Calculated properties

monoclinic gallia, sulfur atom occupying an oxygen lattice site (S_O), on the O site with 3 Ga neighbours at a mean 1.91 Å, net spin 1 μB at charge +3 and 0 μB at charge +2
functional: HISS
remark: one charge is never the lowest (negative U); such barriers missed their lab check, and real ones can be far lower
classical capture barrier from the configuration-coordinate curves (electron capture at charge +3): 1.71 eV
Marcus capture barrier (electron capture at charge +3): 1.80 eV

w-aluminium nitride, osmium atom occupying an aluminum lattice site (Os_Al), net spin 2 μB at charge +3 and 1 μB at charge +2
functional: DFT (r2SCAN)
remark: such barriers missed their lab check, and real ones can be far lower
classical capture barrier from the configuration-coordinate curves (hole capture at charge +2): 0.09 eV
Marcus capture barrier (hole capture at charge +2): 0.09 eV

c-indium sesquioxide, magnesium atom occupying an indium lattice site (Mg_In), on the In site with 6 O neighbours at a mean 2.19 Å, net spin 1 μB at charge 0 and 0 μB at charge -1, in a metastable form at charge -1
functional: DFT (r2SCAN)
remark: the same atoms are lower as another defect; such barriers missed their lab check, and real ones can be far lower
classical capture barrier from the configuration-coordinate curves (electron capture at charge 0): 0.04 eV

4H-carborundum, scandium–scandium complex (Sc_Si–Sc_Si), on the quasi-cubic site of Si and the quasi-cubic site of Si, net spin 0 μB at charge 0 and 1 μB at charge -1, in a metastable form at charge -1
functional: DFT (r2SCAN)
remark: the spin is unsure; may be a broken-symmetry spin state; the carrier moves to other atoms on the way, and a lower barrier may exist; such barriers missed their lab check, and real ones can be far lower
classical capture barrier from the configuration-coordinate curves (hole capture at charge -1): 0.01 eV
Marcus capture barrier (hole capture at charge -1): 0.00 eV

wurtzite GaN (P63mc), Al on Ga's site next to a vacancy of N, net spin 1 μB at charge +2 and 0 μB at charge +1
functional: DD-r²SCAN
remark: one charge is never the lowest (negative U); the pair isn't bound at some charges; from an extrapolated curve; such barriers missed their lab check, and real ones can be far lower
classical capture barrier from the configuration-coordinate curves (electron capture at charge +2): 1.07 eV

m-hafnium dioxide, zirconium–lanthanum complex (Zr_Hf–La_Hf), net spin 1 μB at charge 0 and 0 μB at charge -1
functional: DFT (r2SCAN)
remark: the host also self-traps holes; from an extrapolated curve; such barriers missed their lab check, and real ones can be far lower
classical capture barrier from the configuration-coordinate curves (hole capture at charge -1): 0.12 eV
Marcus capture barrier (hole capture at charge -1): 0.16 eV

beta-trisilicon tetranitride, technetium atom occupying a silicon lattice site (Tc_Si), net spin 1 μB at charge -2 and 0 μB at charge -3, in a metastable form at charge -2
functional: DFT (r2SCAN)
remark: one charge is never the lowest (negative U); such barriers missed their lab check, and real ones can be far lower
classical capture barrier from the configuration-coordinate curves (electron capture at charge -2): 0.62 eV
Marcus capture barrier (electron capture at charge -2): 0.60 eV
Marcus capture barrier (hole capture at charge -3): 1.49 eV

sapphire (aluminium oxide), vacancy–carbon complex (V_O–C_O), net spin 1 μB at charge -1 and 0 μB at charge -2, in a metastable form at charge -1
functional: HISS
remark: such barriers missed their lab check, and real ones can be far lower
classical capture barrier from the configuration-coordinate curves (electron capture at charge -1): 0.96 eV
Marcus capture barrier (electron capture at charge -1): 1.01 eV

ordered Hf0.5Zr0.5O2 (#7), nitrogen atom occupying an oxygen lattice site (N_O), on the O site with 2 Hf + 2 Zr neighbours at a mean 2.19 Å, and after taking an electron on the O site with 2 Hf + 2 Zr neighbours at a mean 2.19 Å, net spin 0 μB at charge +5 and 1 μB at charge +4, in a metastable form at charge +4
functional: DD-r²SCAN
remark: it has rearranged away from the named sites; one charge is never the lowest (negative U); an unsure charge correction; the carrier changes its orbital on the way; a lower structure may be missing; the host also self-traps holes; such barriers missed their lab check, and real ones can be far lower
classical capture barrier from the configuration-coordinate curves (hole capture at charge +4): 2.28 eV
Marcus capture barrier (hole capture at charge +4): 1.54 eV

elemental silicon-I, chlorine–selenium complex (Cl_i–Se_Si), net spin 0 μB at charge +1 and 1 μB at charge 0
functional: hybrid DFT (HSE06)
remark: it has rearranged away from the named sites; depends on the cell's size; from an extrapolated curve; such barriers missed their lab check, and real ones can be far lower
classical capture barrier from the configuration-coordinate curves (electron capture at charge +1): 0.04 eV

baddeleyite (zirconium oxide), technetium atom occupying a zirconium lattice site (Tc_Zr), net spin 2 μB at charge -3 and 1 μB at charge -4, in a metastable form at charge -4
functional: HISS
remark: one charge is never the lowest (negative U); the spin is unsure; a lower electronic state was found; one charge would lose its carrier to a band; such barriers missed their lab check, and real ones can be far lower
classical capture barrier from the configuration-coordinate curves (electron capture at charge -3): 0.39 eV
Marcus capture barrier (electron capture at charge -3): 0.34 eV